r2SCAN meta-GGA predicts that a Si vacancy near the interface of SiO2 on the polar faces of 4H-SiC (0.7 Å into the 4H-SiC from interface 1, the Si face, (0001), of 4H-SiC against SiO2) (remark: one site in one model; the defect moves or rebonds away from this site; includes a wider rearrangement of the stack; the same calculation in HSE06 missed its lab check) has a defect level (+2/+1) above EV of 4H-SiC of 0.62 eV, a defect level (+1/0) above EV of 4H-SiC of 1.85 eV, a defect level (+1/-2) above EV of 4H-SiC of 1.71 eV and a defect level (0/-2) above EV of 4H-SiC of 1.64 eV.